First-principles data

Calculations on gaseous Pt(CO)3(PMe3)⁺ (doublet, cation of: tricarbonyl(trimethylphosphine)platinum) with ωB97X-D3(BJ) yield a highest Hirshfeld spin population on one carbonyl ligand of 0.17 and a Hirshfeld spin population on the trimethylphosphine ligand of 0.14.
With B3LYP-D4/C-PCM, we obtain for the fourth transition state in the aqueous cleavage of the Si-N bond of Si(NHSiH3)(NH2)2-NHSiH3 (a cluster model of silicon nitride) by H3PO4 with H3O⁺ (3 further explicit waters, etchant at 1 mol/L, its parts already together, associative path; at this point: Si-N breaks) a Si-N distance (bond to the leaving group) of 2.717 Å and a magnitude of the imaginary frequency of 87 cm-1.